With PBEsol, we obtain for the band of the C-C stretch of CH3 bonded to C (mixed with the rock of CH3 bonded to C; N-C stretch of CH3 bonded to N; the higher in wavenumber of 2 such; one mode per cell) at the reacting site after the step Hf(NEtMe)4 → Hf(NEtMe)3* + NEtMe* on Si₃N₄(0001) (β phase, clean surface) (1.5 nm² per periodic cell) (remark: the product may have lower forms) a ⟨d⟩ of the stretching bonds of 1.515 Å.
With DD-PBE0 on HSE06 geometries, we obtain for N_O-C_O in baddeleyite-type hafnium oxide (charge +2, spin 1/2, on the O site with 3 Hf at a mean 2.08 Å and the O site with 3 Hf at a mean 2.08 Å, about C1 symmetry, nucleus: Hf with 6 O at 2.03 to 2.25 Å and 1 C at 2.38 Å, 2.38 Å from the atom with the most spin) a spin-up minus spin-down electron count in the atom's Voronoi cell of 0.047 electrons.
Calculations on a single Co adatom on the Mo_0.75Sn_0.25 top layer of Mo(110) with r2SCAN+rVV10 (remark: the added element's arrangement is assumed) yield a d_min(adatom–Mo) at the saddle point of the lowest-energy hopping path of 2.33 Å, a hTS of the easiest hop (zero at the clean surface's outermost atom) of 1.62 Å, a Bader charge at the transition state for the most favourable hop of -0.01 e and an abs(ms) of the adatom from Hirshfeld partitioning, saddle point of the lowest-barrier hop of 2.07 Bohr magnetons.
With transition-state theory with Eckart tunneling on ωB97M-V//ωB97X-D3(BJ), we obtain for the gas-phase reaction WF6 + SiH3OSiOSiH3 → W(SiF(OSiH3)2)F5 (second reactant: a molecular model of a twofold Si, which is a silylene; surface modeled: silica) (remark: not checked against measurements) a log10 of the high-pressure-limit rate constant (cm³ molecule⁻¹ s⁻¹) at 100 °C of -16.4, a log10 of the high-pressure-limit rate constant (cm³ molecule⁻¹ s⁻¹) at 200 °C of -16.1, a log10 of the high-pressure-limit rate constant (cm³ molecule⁻¹ s⁻¹) at 300 °C of -16.0 and a log10 of the high-pressure-limit rate constant (cm³ molecule⁻¹ s⁻¹) at 400 °C of -15.8.
Calculations on the gas-phase reaction HfCl3(OiPr) → HfCl3(OH) + propene with CCSD(T)//PBE0-D3(BJ) (remark: not checked against measurements) yield a ΔH_298K for the reaction of 77.7 kJ mol⁻¹.
Calculations on boron diffusing interstitially in germanium (Ge) (path: the lowest for long-range travel, charge +1) with r²SCAN (remark: a rival form or path lies close; this method missed its lab check) yield a diffusion barrier at -1.5% volume change under isotropic (hydrostatic) strain of 0.556 eV, a diffusion barrier at +1.5% volume change under isotropic (hydrostatic) strain of 0.579 eV, a migration energy at +2% biaxial strain in the (001) plane for the most favorable orientation of 0.688 eV, an Em under [110] uniaxial stress at -1% strain (most favourable orientation) of 0.635 eV and an Em under [110] uniaxial stress at +1% strain (most favourable orientation) of 0.581 eV.
Calculations on the reaction HfCp(NMe2)3 → Hf(C5H5)(NMe2)2* + NMe2* (HfCp(NMe2)3 = (cyclopentadienyl)tris(dimethylamido)hafnium) at a full inhibitor layer of 1-hexyne (bound by BuCCH → C6H9* + ½ H2; 6.1 per nm²), less one molecule per cell, on bare Cu(111) surface (supercell area 1.48 nm², p_gas = 10 Pa) with transition-state theory on optB88-vdW//r2SCAN+rVV10 (remark: not checked against measurements; a surface atom is drawn up, over an unknown barrier; from a constrained structure, not a true saddle; with estimated vibrations) yield a log10 of the first-order rate constant for reaction of the adsorbed species, in s⁻¹, at 250 °C of -32.9.
Calculations on the Sr_Al defect in alpha-alumina (R3̄c, rhombohedral) with DD-RSH-CAM (remark: a lower state may be missing; a charge may not be stable; the host's gap may be too wide; this method missed its lab check) yield a donor level (+1/0) above Ev of 2.31 eV, a donor level (+1/0) below Ec of 7.67 eV, an acceptor level (0/-1) above Ev of 2.49 eV and an acceptor level (0/-1) below Ec of 7.49 eV.
Calculations on an O atom (bonded to 3 Ga at 1.84 to 1.95 Å) in a-In-Ga-O (cation ratio In:Ga = 1:2) (undefected host, quenched structure no. 1) with r²SCAN (remark: such values missed their lab check; a learned potential made the glass) yield an electric quadrupole coupling constant C_Q of the O-17 nucleus of 6.61 MHz and a ηQ of 0.63.
With r²SCAN, we obtain for Ru adatom on CsCl-type RuAl(110), one per surface cell (101 Å² surface supercell) a mean interatomic distance of bonded Al–Ru pairs linking added atoms and substrate of 2.60 Å and a ⟨d(Ru–Ru)⟩ for adsorbate–substrate bonds of 2.30 Å.
Calculations on the Ti-N bond-breaking reaction in wet etching of an oxidized titanium nitride surface (modeled as the cluster Ti(OH)₃-NHTi(OH)₃) by aqueous H₂SO₄ (reactants plus 3 explicit H2O, preformed etchant complex conc. 1 M, incoming group attaches to the metal first) with B3LYP-D4/C-PCM (remark: this method missed its lab check; rough, as its top isn't a saddle; the metal has fewer neighbors than in many solids, so may react far more easily than its film; the metal may hold too few waters; ωB97M-V's barriers on metals are below measured ones; forms with a further bridge, which can be much lower, were left out) yield a Gibbs free energy at 25 °C of the upper point relative to the lower point (points taken from the ωB97M-V barrier) of 47.4 kJ mol⁻¹.
With LAK on r2SCAN geometries, we obtain for an In atom (bonded to 6 O; 3.75 Å from the defect) at interstitial H (charge -1; as H on metal; nearest metals Zn at 1.7 Å, In at 1.9 Å, Zn at 3.0 Å, Ga at 3.3 Å and Ga at 3.5 Å) in amorphous InGaZnO4 of low density (5.53 g/cm³) (remark: such values missed their lab check, which had only other elements; a learned potential made the glass; usually not the lowest form at this charge) a ¹¹⁵In C_Q of 181 MHz.
With r2SCAN + T-matrix and Boltzmann transport, we obtain for the Ca_Si defect in 3C-silicon carbide (F4̄3m, cubic) (defect charge +1, spin moment 3 μB, concentration 1·10²⁰ cm⁻³, neglecting scattering by free electrons and holes) (remark: this method missed its lab check on dopants that give free carriers; the defect's scattering is probably a little low; leaves out scattering by the defect's spin or reorientation; may not be converged in the phonon mesh) a lattice thermal conductivity κL at 300 K including only the force-constant perturbation of the defect of 166 W/(m·K).
With PBEsol + non-self-consistent spin-orbit coupling on rescaled r2SCAN geometries, we obtain for a freestanding 3 nm (110) film of iridium (Ir) (Fm3̄m, cubic) (22 atomic layers thick, [11̄0] transport direction, T = 300 K) (remark: not checked against measurements) a ballistic conductance per unit width G/W of 53.2 G₀/nm, a Sharvin conductance per unit cross section GSh/A of 1.38 ×10¹⁵ S/m², a ratio of ballistic conductance per cross-sectional area to that of the bulk of 0.712 and a conductivity relative to bulk at the same constant relaxation time of 0.571.
With optB86b-vdW, we obtain for an antiparallel bilayer of SnS2 sliding from AbC AcB to AbC BaC stacking (at -4% biaxial strain, sites lettered from the bottom, anions in capitals) (remark: not checked against measurements) a unit-cell parameter frozen at the single-layer value for the imposed strain of 3.523 Å, a change in the electrostatic potential step (top vacuum minus bottom vacuum) of -8.6 mV, a switchable out-of-plane polarization P_2D (half the absolute change in dipole per area) of 0.038 pC/m, a 2D elastic stiffness constant C11 of the monolayer of 98.5 N/m and a 2D elastic stiffness constant C12 of the monolayer of 28.7 N/m.
With r2SCAN + Boltzmann transport with a constant mean free path, we obtain for ScNiC₂ (P4/nmm, tetragonal) (r²SCAN geometry) (remark: not checked against measurements) a [ρ(B) − ρ(0)]/ρ(0) (orbital, B ⊥ J, mean of three axes, Bλ = 100 T nm) of 0.78 %, a [ρ(B) − ρ(0)]/ρ(0) (orbital, B ⊥ J, mean of three axes, Bλ = 1000 T nm) of 23 %, a longitudinal Lorentz-force magnetoresistance Δρ/ρ0 (three-axis mean, B × mean free path = 100 T nm) of 0.44 % and a longitudinal Lorentz-force magnetoresistance Δρ/ρ0 (three-axis mean, B × mean free path = 1000 T nm) of 9.5 %.
Calculations on the aqueous cleavage of the Sn-O bond of Sn(OH)3-OGa(OH)2(H2O) (a cluster model of an oxide of In, Ga, Zn or Sn, such as IGZO or ITO) by H3PO4 (1 M etchant, 3 more waters treated explicitly, bond from the metal to the incoming group forms first) with r2SCAN-D4/SMD//B3LYP-D4 (remark: this method missed its lab check; includes the metal's uptake of water; the metal may hold too few waters; forms with a further bridge, which can be much lower, were left out) yield a Gibbs free energy of the reactant complex relative to the separated reactants at 25 °C of -50.0 kJ mol⁻¹, a first transition-state free energy referenced to the reactants at infinite separation (tin–oxygen bond formation, 25 °C) of -47.0 kJ mol⁻¹, a Gibbs free energy of the first intermediate (bond intact, new non-water ligand on the metal) relative to the separated reactants at 25 °C of -70.4 kJ mol⁻¹, a Gibbs free energy of TS2 (2 H transfers) relative to the separated reactants at 25 °C of -73.3 kJ mol⁻¹, a free energy of intermediate 2, with the bond unbroken and a new non-aqua ligand on the metal centre, relative to the isolated reactants at 25 °C of -106.9 kJ mol⁻¹ and a relative Gibbs energy of the third transition state (Sn-O bond formation, 25 °C, separated reactants = 0) of -80.7 kJ mol⁻¹.
With ωB97M-V//ωB97X-D3(BJ), we obtain for the loss of neutral NH₂ from gas-phase V(NH₂)⁻ to give V⁻ (remark: not checked against measurements) a dissociation energy D_0 of 3.49 eV.
Calculations on the B_Sn defect in rutile tin dioxide (P4₂/mnm, tetragonal) (q = -1, B relaxed off-site to a vacancy–interstitial-like geometry, no electron–phonon scattering, defect density 1e20 cm⁻³, T = 300 K, relaxation time approximation) with r2SCAN + T-matrix and Boltzmann transport (remark: this method missed its lab check on dopants that give free carriers; the defect's scattering is probably a little low) yield a ν at 50% cumulative κL of 2.2 THz and a mean free path below which phonons carry 50% of the heat of 78 nm.
Calculations on a single gas-phase pair of neutral Ni and Lu atoms (lowest electronic state found, head-on collision, vs. center-of-mass energy) with scalar-relativistic MP2 (remark: not checked against measurements; less sure, as one determinant describes the pair poorly; far from CCSD(T), as second order isn't enough) yield a distance of closest approach r0 at E = 30 eV of 1.256 Å.
Calculations on Ta(NtBu)(NEtMe)3 adsorbed on α-cristobalite SiO2(101) with 4.9 single silanols per nm² (non-dissociative adsorption, θ = 0.61 nm⁻²) with ωB97M-V//r2SCAN+rVV10 (remark: the same calculation in r2SCAN+rVV10 missed its lab check) yield an adsorption energy (negative if bound) of -1.17 eV.
Calculations on an N DB with two Si back bonds and one Ga back bond near the Si₃N₄/Al₀.₂₅Ga₀.₇₅N interfaces on the polar faces (1.1 Å into the amorphous Si3N4 from interface 1, the metal face, (0001), of Al0.25Ga0.75N against Si3N4, total charge 0, reaction: N• + H2 → N-H + H) with r²SCAN (remark: one path at one site in one model; the released atom ends up bonded, not free; more than one step, with one saddle converged; not checked against measurements) yield an activation energy of the forward reaction of 0.18 eV and a backward barrier of 1.88 eV.
With harmonic transition-state theory on RPBE//rev-vdW-DF2, we obtain for the reaction Co(tmeda)Cl* → CoCl* + tmeda* on Si-terminated CoSi2(111) (tmeda: tetramethylethylenediamine) (remark: only an estimate, as no saddle converged) a lg(k_fwd/s⁻¹) at 200 °C of 11.6, a lg(k_fwd/s⁻¹) at 300 °C of 11.8, a lg(k_fwd/s⁻¹) at 400 °C of 12.0 and a common logarithm of the rate constant of the back reaction in s⁻¹ per site, at 300 °C and unit coverages of 9.7.
Calculations on the Al vacancy on Al/Cu-terminated D513 Cu2Al3(10-10) (lowest-energy termination, no surface reconstruction) with r²SCAN (remark: this method missed its lab check on pure metals' adatoms; its lowest form is Cu vacancy plus Cu on Al's site; a lower form of the defect may exist; this ideal face wouldn't be stable in equilibrium) yield an Em∥, migration barrier in the [010] direction of 1.26 eV, an Ea of diffusion ∥ [010], formation energy included, stoichiometric crystal at 300 °C of 1.68 eV, a migration barrier along [010] relative to the lowest metastable state on the path of 0.67 eV, a migration barrier across [010] of 2.04 eV, a diffusion activation energy normal to [010], including the defect formation energy, for the stoichiometric crystal at 300 °C of 2.46 eV and an energy barrier for migration transverse to [010] from the lowest metastable minimum on the path of 1.45 eV.
With r²SCAN, we obtain for P at the coincidence interface of Rh(111) with β-Si3N4(0001) (substituting for Rh 1.1 Å from the interface plane, one solute atom per 1.56 nm², matched at 25:3 surface cells, rotated by 30°, Si3N4 strained by 2% and 2%) (remark: not checked against measurements; an idealized interface, with no sites tried inside the Si3N4) an energy of the segregated solute minus that of the solute on a substitutional site in bulk Rh of -1.88 eV.
Calculations on an isolated pair of neutral P and I atoms (lowest electronic state found, relative to the separate atoms) with scalar-relativistic r2SCAN (remark: not checked against measurements) yield a two-body interaction energy at 0.6 Å separation of 874.2 eV, a two-body interaction energy at 0.7 Å separation of 529.6 eV, a two-body interaction energy at 0.8 Å separation of 328.9 eV, a two-body interaction energy at 0.9 Å separation of 213.6 eV, a two-body interaction energy at 1 Å separation of 144.0 eV and a two-body interaction energy at 1.1 Å separation of 98.93 eV.
Calculations on a wurtzite Al₀.₆₇Sc₀.₃₃N(0001) film sandwiched between Ta-terminated TaN(111) electrodes under short-circuit conditions (film thickness 8 cation planes, less abundant cation ordered in zigzag chains, rock-salt-structured TaN strained in-plane to match the film, atomically sharp interfaces, single-domain state) with r2SCAN+rVV10 (remark: not checked against measurements) yield a minimum principal strain of the electrode matched to the film (tensile positive) of 4.9 % and a higher principal epitaxial strain of the electrode on the film (tensile positive) of 5.4 %.
Calculations on PtCl₂(CO)₂_ads + SiH₃_ads → PtCl(CO)₂_ads + SiH₃Cl_ads over PtSi(011) with Si termination (cell axes b < a < c) with optB88-vdW//rev-vdW-DF2 (remark: this method puts whole depositions too far uphill; a pose with a barely broken bond is lower; a bond is so stretched that an adsorbate may be little more than its pieces) yield a reaction energy with each species adsorbed separately of 0.05 eV.
With PBE0-D3(BJ)//ωB97X-D3(BJ), we obtain for electron-impact cracking of GeH₃(OH) gas to GeH₂(OH)⁺ + H + 2e⁻ (remark: not checked against measurements) a thermochemical threshold at 0 K of 10.93 eV.
Calculations on P-precovered Rh(111) (5.1 P per nm²) with adsorbed RhH(PF₃)₄ (slab cell with a surface area of 1.57 nm²) with RPBE//rev-vdW-DF2 (remark: the same calculation in rev-vdW-DF2 missed its lab check on clean surfaces) yield an adsorption energy E_ads (negative = bound) of 0.33 eV.
Calculations on the aqueous cleavage of the Si-F bond of Si(OH)F2-F by water (helped by HF) (3 further explicit waters, etchant at 1 mol/L, associative path) with ωB97M-V/SMD//B3LYP-D4 (remark: this method missed its lab check) yield a Δ‡G at 25 °C (greatest increase from the reactants or any preceding local minimum, counting those off the path) of 67.5 kJ mol⁻¹, a log10 of the Eyring rate constant per bond (s⁻¹) at 25 °C and 1 M etchant of 1.0 and a log10 of the bimolecular Eyring rate constant per bond (L mol⁻¹ s⁻¹, 25 °C, dilute limit) of 5.4.
Calculations on polar orthorhombic (Pca21) ZrO₂ with Mn on 3.12% of the cation sites and compensating vacancies on 1.56% of the O sites (cell and ions relaxed to zero stress, single Zr₃₁MnO₆₃ SQS cell) with r²SCAN (remark: not checked against measurements) yield a Hill average of the bulk modulus, KH of 199 GPa and a GH of 99 GPa.